Relaxed structures from a DFT study of IrAl3 (P63/mmc); Na3As-type structure, in shear on (01-10) along [2-1-10]

They can include metastable forms, forms that only their symmetry keeps from distorting, and reference structures, such as a clean host or a free molecule. Many lattices were held, and may come from another functional.

The crystal (IrAl3), relaxed in r2SCAN with its shear strain held at 1.4% and its other strains free:
{"group": "P2_1/m", "cell": {"a": 4.243, "b": 7.737, "c": 4.267, "beta": 119.38}, "sites": [["Al", "2e", 0, 0.75, 0.5024], ["Al", "4f", 0.3332, 0.5798, 0.1681], ["Ir", "2e", 0.3335, 0.25, 0.1615]]}

The crystal (IrAl3), relaxed in r2SCAN with its shear strain held at 3.5% and its other strains free:
{"group": "P2_1/m", "cell": {"a": 4.208, "b": 7.737, "c": 4.266, "beta": 118.43}, "sites": [["Al", "2e", 0.0002, 0.75, 0.5059], ["Al", "4f", 0.3328, 0.5796, 0.1697], ["Ir", "2e", 0.3335, 0.25, 0.1541]]}

The crystal (IrAl3), relaxed in r2SCAN with its shear strain held at 7% and its other strains free:
{"group": "P2_1/m", "cell": {"a": 4.151, "b": 7.737, "c": 4.279, "beta": 116.95}, "sites": [["Al", "2e", 0.0019, 0.75, 0.5125], ["Al", "4f", 0.3321, 0.5791, 0.1723], ["Ir", "2e", 0.3307, 0.25, 0.1403]]}

The crystal (IrAl3), relaxed in r2SCAN with its shear strain held at 10.5% and its other strains free:
{"group": "P2_1/m", "cell": {"a": 4.089, "b": 7.736, "c": 4.321, "beta": 115.69}, "sites": [["Al", "2e", 0.0067, 0.75, 0.5217], ["Al", "4f", 0.3319, 0.5782, 0.1744], ["Ir", "2e", 0.3218, 0.25, 0.1218]]}

The crystal (IrAl3), relaxed in r2SCAN with its shear strain held at 14% and its other strains free:
{"group": "P2_1/m", "cell": {"a": 4.036, "b": 7.739, "c": 4.356, "beta": 114.3}, "sites": [["Al", "2e", 0.0097, 0.75, 0.5284], ["Al", "4f", 0.3305, 0.577, 0.1754], ["Ir", "2e", 0.3158, 0.25, 0.1075]]}

The crystal (IrAl3), relaxed in r2SCAN with its shear strain held at 17.5% and its other strains free:
{"group": "P2_1/m", "cell": {"a": 3.988, "b": 7.746, "c": 4.391, "beta": 112.85}, "sites": [["Al", "2e", 0.0123, 0.75, 0.5347], ["Al", "4f", 0.3282, 0.5756, 0.1759], ["Ir", "2e", 0.3102, 0.25, 0.0941]]}

The crystal (IrAl3), relaxed in r2SCAN with its shear strain held at 21% and its other strains free:
{"group": "P2_1/m", "cell": {"a": 3.946, "b": 7.753, "c": 4.426, "beta": 111.36}, "sites": [["Al", "2e", 0.0145, 0.75, 0.5404], ["Al", "4f", 0.3253, 0.574, 0.1762], ["Ir", "2e", 0.3051, 0.25, 0.0819]]}

The crystal (IrAl3), relaxed in r2SCAN with its shear strain held at 22.32% and its other strains free:
{"group": "P2_1/m", "cell": {"a": 3.929, "b": 7.756, "c": 4.443, "beta": 110.82}, "sites": [["Al", "2e", 0.0158, 0.75, 0.5429], ["Al", "4f", 0.3243, 0.5733, 0.1766], ["Ir", "2e", 0.302, 0.25, 0.0764]]}

The crystal (IrAl3), relaxed in r2SCAN with its shear strain held at 21.88% and its other strains free:
{"group": "P2_1/m", "cell": {"a": 3.934, "b": 7.755, "c": 4.438, "beta": 111.01}, "sites": [["Al", "2e", 0.0155, 0.75, 0.5421], ["Al", "4f", 0.3248, 0.5734, 0.1767], ["Ir", "2e", 0.3029, 0.25, 0.0781]]}

The crystal (IrAl3), relaxed in PBEsol with its shear strain held at 1.4% and its other strains free:
{"group": "P2_1/m", "cell": {"a": 4.244, "b": 7.734, "c": 4.269, "beta": 119.39}, "sites": [["Al", "2e", 0, 0.25, 0.4976], ["Al", "4f", 0.3332, 0.5792, 0.1682], ["Ir", "2e", 0.3334, 0.25, 0.1613]]}

The crystal (IrAl3), relaxed in PBEsol with its shear strain held at 3.5% and its other strains free:
{"group": "P2_1/m", "cell": {"a": 4.207, "b": 7.734, "c": 4.272, "beta": 118.49}, "sites": [["Al", "2e", 0.0003, 0.75, 0.0065], ["Al", "4f", 0.3329, 0.579, 0.6702], ["Ir", "2e", 0.3329, 0.25, 0.6527]]}

The crystal (IrAl3), relaxed in PBEsol with its shear strain held at 7% and its other strains free:
{"group": "P2_1/m", "cell": {"a": 4.146, "b": 7.734, "c": 4.294, "beta": 117.1}, "sites": [["Al", "2e", 0.4967, 0.25, 0.9851], ["Al", "4f", 0.1674, 0.0784, 0.3267], ["Ir", "2e", 0.1723, 0.75, 0.3641]]}

The crystal (IrAl3), relaxed in PBEsol with its shear strain held at 10.5% and its other strains free:
{"group": "P2_1/m", "cell": {"a": 4.082, "b": 7.732, "c": 4.342, "beta": 115.89}, "sites": [["Al", "2e", 0.0086, 0.75, 0.0258], ["Al", "4f", 0.3327, 0.5773, 0.6759], ["Ir", "2e", 0.3178, 0.25, 0.6148]]}

The crystal (IrAl3), relaxed in PBEsol with its shear strain held at 14% and its other strains free:
{"group": "P2_1/m", "cell": {"a": 4.028, "b": 7.736, "c": 4.379, "beta": 114.53}, "sites": [["Al", "2e", 0.4877, 0.25, 0.4664], ["Al", "4f", 0.1686, 0.0758, 0.8227], ["Ir", "2e", 0.1891, 0.75, 0.9011]]}

The crystal (IrAl3), relaxed in PBEsol with its shear strain held at 17.5% and its other strains free:
{"group": "P2_1/m", "cell": {"a": 3.978, "b": 7.743, "c": 4.416, "beta": 113.1}, "sites": [["Al", "2e", 0.0153, 0.75, 0.5404], ["Al", "4f", 0.3293, 0.5743, 0.1783], ["Ir", "2e", 0.305, 0.25, 0.0849]]}

The crystal (IrAl3), relaxed in PBEsol with its shear strain held at 21% and its other strains free:
{"group": "P2_1/m", "cell": {"a": 3.831, "b": 7.762, "c": 4.687, "beta": 113.98}, "sites": [["Al", "2e", 0.0548, 0.25, 0.1086], ["Al", "4f", 0.3507, 0.0562, 0.702], ["Ir", "2e", 0.2367, 0.75, 0.4737]]}

The crystal (IrAl3), relaxed in PBEsol with its shear strain held at 19.25% and its other strains free:
{"group": "P2_1/m", "cell": {"a": 3.954, "b": 7.747, "c": 4.435, "beta": 112.39}, "sites": [["Al", "2e", 0.0166, 0.75, 0.5437], ["Al", "4f", 0.3282, 0.5734, 0.179], ["Ir", "2e", 0.3019, 0.25, 0.0781]]}

The crystal (IrAl3), relaxed in PBEsol with its shear strain held at 19.68% and its other strains free:
{"group": "P2_1/m", "cell": {"a": 3.945, "b": 7.751, "c": 4.445, "beta": 112.27}, "sites": [["Al", "2e", 0.0178, 0.75, 0.0457], ["Al", "4f", 0.3285, 0.5728, 0.6797], ["Ir", "2e", 0.2997, 0.25, 0.5744]]}

The crystal (IrAl3), relaxed in RPBE with its shear strain held at 1.4% and its other strains free:
{"group": "P2_1/m", "cell": {"a": 4.293, "b": 7.831, "c": 4.319, "beta": 119.39}, "sites": [["Al", "2e", 0, 0.25, 0.9975], ["Al", "4f", 0.3332, 0.5791, 0.6681], ["Ir", "2e", 0.3334, 0.25, 0.6611]]}

The crystal (IrAl3), relaxed in RPBE with its shear strain held at 3.5% and its other strains free:
{"group": "P2_1/m", "cell": {"a": 4.257, "b": 7.83, "c": 4.321, "beta": 118.47}, "sites": [["Al", "2e", 0.0002, 0.75, 0.0066], ["Al", "4f", 0.3328, 0.579, 0.6701], ["Ir", "2e", 0.3332, 0.25, 0.6524]]}

The crystal (IrAl3), relaxed in RPBE with its shear strain held at 7% and its other strains free:
{"group": "P2_1/m", "cell": {"a": 4.194, "b": 7.829, "c": 4.346, "beta": 117.11}, "sites": [["Al", "2e", 0.0035, 0.75, 0.0155], ["Al", "4f", 0.3326, 0.5783, 0.6731], ["Ir", "2e", 0.3272, 0.25, 0.6346]]}

The crystal (IrAl3), relaxed in RPBE with its shear strain held at 10.5% and its other strains free:
{"group": "P2_1/m", "cell": {"a": 4.13, "b": 7.826, "c": 4.398, "beta": 115.94}, "sites": [["Al", "2e", 0.0095, 0.75, 0.0272], ["Al", "4f", 0.3327, 0.5772, 0.6755], ["Ir", "2e", 0.316, 0.25, 0.612]]}

The crystal (IrAl3), relaxed in RPBE with its shear strain held at 14% and its other strains free:
{"group": "P2_1/m", "cell": {"a": 4.077, "b": 7.83, "c": 4.435, "beta": 114.55}, "sites": [["Al", "2e", 0.0128, 0.75, 0.0347], ["Al", "4f", 0.3311, 0.5758, 0.6766], ["Ir", "2e", 0.3096, 0.25, 0.5965]]}

The crystal (IrAl3), relaxed in RPBE with its shear strain held at 17.5% and its other strains free:
{"group": "P2_1/m", "cell": {"a": 4.029, "b": 7.837, "c": 4.469, "beta": 113.09}, "sites": [["Al", "2e", 0.0151, 0.75, 0.0407], ["Al", "4f", 0.3287, 0.5743, 0.6774], ["Ir", "2e", 0.3045, 0.25, 0.5835]]}

The crystal (IrAl3), relaxed in RPBE with its shear strain held at 21% and its other strains free:
{"group": "P2_1/m", "cell": {"a": 3.876, "b": 7.864, "c": 4.743, "beta": 113.92}, "sites": [["Al", "2e", 0.4446, 0.75, 0.89], ["Al", "4f", 0.1494, 0.5555, 0.2979], ["Ir", "2e", 0.265, 0.25, 0.5295]]}

The crystal (IrAl3), relaxed in RPBE with its shear strain held at 19.25% and its other strains free:
{"group": "P2_1/m", "cell": {"a": 4.002, "b": 7.845, "c": 4.495, "beta": 112.44}, "sites": [["Al", "2e", 0.0179, 0.75, 0.0456], ["Al", "4f", 0.3283, 0.573, 0.6785], ["Ir", "2e", 0.299, 0.25, 0.5739]]}
